Computed values

detailed balance with unit sticking on r2SCAN+rVV10//rev-vdW-DF2 gives BHF2* on Mo(111) (remark: the same calculation in rev-vdW-DF2 missed its lab check on binding energies) a log10 of the rate constant for desorption in s⁻¹ at 200 °C of 1.5, a log10 of the rate constant for desorption in s⁻¹ at 300 °C of 4.1 and a log10 of the rate constant for desorption in s⁻¹ at 400 °C of 5.9.